Simulation summary

ZrTi2O6 (space group Cm) (at 10 GPa) was studied in CHGNet 0.3.0 (machine-learned potential), where its mean atomic volume equals 11 Å³/atom.

Within PET-OMAD-S (machine-learned potential), intermetallic TiIrCu (space group Cmcm) (under 5 GPa pressure) (remark: without LO-TO splitting) is found to have a highest phonon wavenumber at q = 0 (without LO–TO splitting) of 290 cm-1.

intermetallic Pt8AgAu (space group P2/m) was studied in DFT-LDA (remark: doubtful: it includes the strain energy of another functional's geometry), where its ΔEf equals 0.0 eV atom⁻¹.

Within DFT-LDA, Ga2ZnSeSTe2 (space group P1) is found to have a directional harmonic mean hole mass ⟨1/mh*⟩⁻¹ of 0.242 m0 and an enthalpy of mixing ΔH_mix from the P1 end members ZnGa2S2Te2 and ZnGa2Se2Te2 of 1.150 meV/atom.